1. trigonal Si2CGe (No. 156), Ga at the Si position (GaSi) (next to 4 C), x_Ga = 25%: LDA (VWN) N(E) within ~0.4 eV of EF 0.140 states/eV per atom
2. cubic TiMoNi4 (No. 216), neutral Ti monovacancy (VTi), 24 atoms/cell: PBEsol N(E) within ~0.4 eV of EF 1.452 states/eV per atom, electron spin polarization in an energy window around EF 0.52 %, total spin moment per cell 3.597 Bohr magnetons, largest local magnetic moment (spin contribution) 0.229 Bohr magnetons
3. trigonal TiNb2AlC2 (No. 156), neutral Al monovacancy (VAl) (next to 6 Al, 3 Nb and 3 Ti), 48 atoms/cell: PBEsol N(E) within ~0.4 eV of EF 0.435 states/eV per atom
4. SrCaPb6 (P4/mmm): PBEsol (remark: doubtful) N(E) within ~0.4 eV of EF 0.459 states/eV per atom
5. hexagonal SrAu2 (No. 191): revTPSS N(E) within ~0.4 eV of EF 0.327 states/eV per atom
6. trigonal WVS2Se2 (No. 156), P at the S position (P_S) (next to 3 V), x_P = 12.5%: rev-vdW-DF2 N(E) within ~0.4 eV of EF 0.350 states/eV per atom, electron spin polarization in an energy window around EF -2.25 %, total spin moment per cell 2.463 Bohr magnetons, largest local magnetic moment (spin contribution) 0.697 Bohr magnetons
7. PtAgCu3 (R3m), neutral Ag-on-Pt antisite, 35-atom cell: r²SCAN+SOC N(E) within ~0.4 eV of EF 0.341 states/eV per atom
8. tetragonal Li4Na2HgPb (No. 123): AM05 N(E) within ~0.4 eV of EF 0.395 states/eV per atom